formula & symmetry & system & theory & remark & result \\
\hline
hexagonal InS & #194 & isolated sheet, thickness 1 layer & r²SCAN+D3(BJ) & - & harmonic mean of the directional hole effective masses 4.129 m₀ \\
trigonal Ge2S5SbSc & #156 & isolated sheet, thickness 1 layer & optB88-vdW & - & harmonic mean of the directional hole effective masses 0.645 m₀ \\
monoclinic LaNb2O8Y & #3 & - & r²SCAN & - & harmonic mean of the directional hole effective masses 1.952 m₀; ΔE_mix vs. P2/c YNbO4 and P2/c LaNbO4 13.21 meV atom⁻¹ \\
zinc-blende AlP & - & - & WC & - & harmonic mean of the directional hole effective masses 0.335 m₀ \\
hexagonal AgC2Na3O6 & #187 & - & PBE & doubtful & harmonic mean of the directional hole effective masses 2.256 m₀ \\
monoclinic HfO7STiZr2 & #5 & - & r²SCAN & doubtful & harmonic mean of the directional hole effective masses 1.366 m₀ \\
rhombohedral CdLi4P2 & #166 & - & r²SCAN & - & harmonic mean of the directional hole effective masses 0.648 m₀ \\
In4TeSe2S & Pm & sheet, 1 layer & PBEsol+D3(BJ) & - & harmonic mean of the directional hole effective masses 0.261 m₀ \\
monoclinic ordered SnS0.5Se1.5 & #7 & isolated sheet, 2-layer slab & r²SCAN+D3(BJ) & - & harmonic mean of the directional hole effective masses 0.396 m₀ \\
orthorhombic Ge2O6Ti & #21 & - & PBEsol & doubtful & harmonic mean of the directional hole effective masses 3.444 m₀ \\
1T-HfS2 & - & - & LDA & - & harmonic mean of the directional hole effective masses 0.597 m₀ \\
orthorhombic GeMgO4Zn & #74 & - & PBE & doubtful & harmonic mean of the directional hole effective masses 1.411 m₀; maximum phonon frequency at Γ (simulation cell) 707.2 cm^-1 \\
tetragonal ordered In0.8Al0.2P0.4As0.6 & #119 & - & r²SCAN+D3(BJ) & - & harmonic mean of the directional hole effective masses 0.148 m₀ \\
Cd2Zn2SnGeO8 & Pmm2 & - & PBEsol & doubtful & harmonic mean of the directional hole effective masses 2.992 m₀ \\
rhombohedral GeMgO6SnTi & #146 & - & PBE & doubtful & harmonic mean of the directional hole effective masses 2.292 m₀ \\
trigonal ordered Hf0.5Ti0.5SnO4 & #156 & - & r²SCAN & doubtful & harmonic mean of the directional hole effective masses 4.000 m₀ \\
trigonal S & #154 & - & r²SCAN+D3(BJ) & - & harmonic mean of the directional hole effective masses 0.884 m₀ \\
monoclinic GeSi10Sn & #6 & - & mBJ & - & harmonic mean of the directional hole effective masses 0.300 m₀ \\
trigonal ordered SnS1.25Se0.75 & #156 & - & LDA & - & harmonic mean of the directional hole effective masses 0.728 m₀ \\
Mo2S2SeTe & Cm & - & LDA & - & harmonic mean of the directional hole effective masses 0.854 m₀ \\
triclinic AlGa4In2O12Sc & #1 & - & r²SCAN & - & harmonic mean of the directional hole effective masses 1.034 m₀ \\
hexagonal MoSeTe & #186 & - & rev-vdW-DF2 & - & harmonic mean of the directional hole effective masses 1.169 m₀ \\
monoclinic HfS5SeSn2 & #8 & isolated sheet, thickness 1 layer & rev-vdW-DF2 & - & harmonic mean of the directional hole effective masses 0.369 m₀ \\
monoclinic ordered HfGe0.5Si0.5O4 & #12 & - & PBEsol & - & harmonic mean of the directional hole effective masses 1.687 m₀ \\